Crystal, Space group, System, Theory, Remark, Result
Ca3Lu4O9, R3, "neutral Lu vacancy (site 4 of 4), 32-atom cell", r2SCAN meta-GGA, -, mean outward NN displacement Δr around the defect 0.152 Å; maximum host-atom displacement 0.451 Å
CuSn2, Fm-3m, "gallium incorporated on the tin sublattice, site fraction 1/16", optB88-vdW, doubtful, mean density of states in a window of roughly ±0.4 eV centred on EF 0.462 states/eV per atom
Ga3Al3P5Sb, P3m1, -, MS-B86bl, -, theoretical ε(lowest unoccupied) − ε(highest occupied) 0.000 eV
Ba2PtAs2, C2/m, "(0 1 0) face, 4.3 Å slab", r2SCAN meta-GGA, -, ionisation energy 2.55 eV
TaS4, C2/c, "selenium incorporated on the sulfur sublattice (site 4 of 4), site fraction 1/32", DFT-LDA, doubtful: it includes the strain energy of another functional's geometry, substitution energy E_sub 0.65 eV
LaNi2O4, C2/c, "zirconium incorporated on the lanthanum sublattice, site fraction 1/4", r2SCAN+rVV10, doubtful: it includes the strain energy of another functional's geometry, substitution energy E_sub -1.15 eV
Cs2PtF4Cl2, I4/mmm, "barium incorporated on the cesium sublattice, site fraction 1/8", r2SCAN meta-GGA, -, theoretical widest band gap in the vicinity of the Fermi level 1.944 eV; theoretical ε(lowest unoccupied) − ε(highest occupied) 0.000 eV
alpha-MoB2, -, "sodium incorporated on the molybdenum sublattice, site fraction 1/18", rMS-RPBEl, -, mean density of states in a window of roughly ±0.4 eV centred on EF 0.458 states/eV per atom
NbPd2, Immm, "W substituting for Nb, 20% W", HSE06 hybrid DFT, -, mean density of states in a window of roughly ±0.4 eV centred on EF 0.469 states/eV per atom
NaBS2, R-3c, -, HISS, -, theoretical widest band gap in the vicinity of the Fermi level 4.045 eV; theoretical ε(lowest unoccupied) − ε(highest occupied) 4.045 eV
WCrB2, I41md, -, SevenNet-l3i5 (machine-learned potential), -, cell volume per atom 9.5 Å3/atom
Zr2Fe2In, P4/mbm, "molybdenum incorporated on the zirconium sublattice, site fraction 1/12", GGA-PBEsol, -, mean density of states in a window of roughly ±0.4 eV centred on EF 0.959 states/eV per atom; spin polarisation of the electronic states near the Fermi level -20.45 %; net magnetic moment of the simulation cell (spin only) 15.19 μ_B; highest spin moment of any atom 1.589 μ_B
NaLi2AgI4, I-42m, "(100) surface, 6.6 Å film", r2SCAN meta-GGA, -, conduction band minimum below the vacuum level 2.88 eV
La6PSb5, C2/m, -, r2SCAN meta-GGA, -, avg. distance from La to its 6 NNs 3.241 Å
Ge10SiC, Cm, "neutral Ge vacancy (site 4 of 10), 36-atom cell", GGA-PBEsol, -, mean density of states in a window of roughly ±0.4 eV centred on EF 0.230 states/eV per atom
TiCo2Al5, I4/mmm, -, DFT-LDA, -, mean density of states in a window of roughly ±0.4 eV centred on EF 0.503 states/eV per atom